Computed values

When W2IrCu in Pmm2 is calculated with DFT (PBEsol), the density of states within about 0.2 eV of the Fermi level is 0.642 states/eV per atom, the mean Fermi velocity is 4.033 10⁵ m/s, the shear modulus (Hill average) is 120.9 GPa, the Young's modulus (Hill average) is 320.6 GPa, the Drude plasma energy (mean over directions) is 4.977 eV and the resistivity times mean free path, ρλ (mean over directions) is 9.676 10⁻¹⁶ Ω m².